Simulation summary

Task: estimate the PBEsol on HSE06 geometries result for the iridium interstitial (Ir_i) in α-Al2O3 (charge -2, spin 1/2, about C1 symmetry) (remark: a lower, rearranged state exists).
Answer: net spin magnetization summed over all Al sites 0.06 electrons, net spin magnetization summed over all Ir sites 0.59 electrons and net spin magnetization summed over all O sites 0.35 electrons

Q: What does RPBE//rev-vdW-DF2 give for the reaction Sc(Me-amd)Cp2* → Sc(Me-amd)(Cp)* + (Cp)* on Al/Sc-terminated Al3Sc(111) precovered with 2.0 (Cp) per nm² (2.03 nm² cell, Me-amd: N,N'-dimethylacetamidinate) (remark: the path may rise further; only an estimate, as no saddle converged; the reactant is unbound in this method, so this means little)?
A: The reaction barrier measured from the adsorbed reactant is 1.30 eV.

Task: estimate the r2SCAN+rVV10 with HSE06 band edges result for the palladium interstitial (Pd_i) in 2H-MoTe2 (space group P6_3/mmc) (remark: a lower state may be missing; a further charge may be stable).
Answer: stable dopant charge state q (the only one) 0.00 e

Q: What does r2SCAN ΔSCF give for a ruthenium dopant on a gallium site (Ru_Ga) in CuAu-I ordered InGaAs2 (space group P-4m2) (In and Ga in alternate (001) planes (the real alloy is mostly random), charge +1, atom: As with 1 Ru at 2.37 Å, 1 Ga at 2.53 Å and 2 In at 2.67 Å, 2.4 Å from the defect) (remark: such values missed their lab check; one k-point can split like atoms by about 0.3 eV)?
A: The ΔE_B(As 3d) relative to the perfect crystal is 0.28 eV, the As 3d BE shift due to initial-state effects, relative to the perfect lattice is 0.43 eV and the ΔE_B(As 3d) due to final-state effects (vs. the pristine host) is -0.15 eV.